Simulation summary

Crystal, Space group, Method, Density of electronic states g(E) within roughly 0.4 eV on either side of the Fermi level [states/eV per atom]
CaMgAl, "P-62m, #189", optB86b-vdW, 0.545